r2SCAN predicts that an O atom (bonded to 2 In and 1 Zn; 3.18 Å from the defect) at an O vacancy holding one H (charge -1; as H on metal; the missing O was bonded to 1 In, 1 Ga and 1 Zn; nearest metals Zn at 1.6 Å, Ga at 2.0 Å, In at 2.5 Å, Ga at 3.2 Å and Zn at 3.7 Å) in low-density a-InGaZnO4 (ρ = 4.75 g/cm³) (remark: such values missed their lab check; a learned potential made the glass; metals trap two of the electrons, and in HSE06 such forms are almost never as stable as charge +1) has a C_Q (e²qQ/h) of ¹⁷O of 5.63 MHz and an asymmetry parameter of the nuclear quadrupole interaction of 0.42.